Simulation summary

Formula & Symmetry & System & Functional & Remark & Result \\
\hline
BaPtPdIn$_{2}$ & P4/nmm, tetragonal & - & PBEsol & without LO-TO splitting & top optical phonon 173 cm-1 \\
HfTa$_{2}$Nb$_{3}$C$_{6}$ & P3m1, trigonal & neutral tantalum vacancy (site 2 of 2), simulation box of 48 atoms & PBEsol & - & density of states within about 0.4 eV of the Fermi level 0.305 states/eV per atom \\
Ta2Mo3S5Se5 & P1 & Bi substituting for Mo (next to 4 S and 2 Se), 1 in 6 & HSE06 & - & density of states within about 0.4 eV of the Fermi level 0.293 states/eV per atom \\
NiAs-type niobium monosulfide & - & tungsten incorporated on the niobium sublattice, 1/24 substitution & r²SCAN+SOC & - & density of states within about 0.4 eV of the Fermi level 0.605 states/eV per atom \\
HfPdGe & P31m, trigonal & - & WC & - & density of states within about 0.4 eV of the Fermi level 0.402 states/eV per atom \\
CoPt$_{3}$Al$_{4}$ & Im-3m, cubic & - & PBEsol & - & energy of formation -0.84 eV/atom \\
Sc$_{3}$In$_{2}$AlN$_{6}$ & P-3m1, trigonal & neutral aluminum-on-indium antisite defect, simulation box of 36 atoms & HSE06 & - & calculated widest gap near the Fermi level 2.636 eV; calculated gap between filled and empty levels 2.636 eV \\
La$_{2}$Ag$_{3}$Cu$_{2}$ & C2/m, monoclinic & neutral interstitial nitrogen atom, simulation box of 28 atoms & r²SCAN+rVV10+SOC & - & density of states within about 0.4 eV of the Fermi level 0.531 states/eV per atom \\
Al5AsSb4 & Imm2 & (100) surface, 6.4 Å film & HSE06 & - & electron affinity 4.80 eV \\
Sr2PtZn & P21/m & (010) surface, 6.6 Å film & r²SCAN+SOC & doubtful: it includes the strain energy of another functional's geometry & surface energy 0.69 J/m2 \\
LaAgInGa(1 1 0) slab & F-43m, cubic & film thickness 12.6 Å & MACE-MPA-0 (machine-learned potential) & - & surface energy 0.65 J/m2 \\
Sr2AgGeSi2 & Fmmm & C substituting for Si, 1 in 8 & LDA & doubtful: it includes the strain energy of another functional's geometry & substitution energy 2.58 eV \\
TiCu$_{6}$GeSe$_{8}$ & I-4m2, tetragonal & tellurium incorporated on the selenium sublattice (next to 3 Cu and 1 Ti), 1/16 substitution & r²SCAN & - & density of states within about 0.4 eV of the Fermi level 0.535 states/eV per atom \\
Ni$_{3}$AuSn$_{2}$Bi & P1, triclinic & - & GAM & - & density of states within about 0.4 eV of the Fermi level 0.504 states/eV per atom \\
greenockite (cadmium(II) sulfide) & - & tin incorporated on the cadmium sublattice, 1/24 substitution & r²SCAN+D3(BJ)-ATM & - & substitution energy 1.61 eV \\
MnNi$_{5}$(0 1 0) slab & Cmmm, orthorhombic & film thickness 15.7 Å & HSEsol & doubtful: it includes the strain energy of another functional's geometry & surface energy 2.32 J/m2 \\